Calculated properties

Within HSE06 on r2SCAN geometries, a Zn atom (bonded to 4 O; 3.59 Å from the defect) at an O vacancy (charge 0; the missing O was bonded to 2 In and 1 Zn; nearest metals In at 1.6 Å, In at 1.7 Å, Zn at 2.2 Å, Ga at 3.2 Å and Zn at 3.3 Å) in amorphous InGaZnO₄ with a low mass density of 5.24 g cm⁻³ (remark: such values missed their lab check; a learned potential made the glass) is found to have a ⁶⁷Zn C_Q of 24.8 MHz.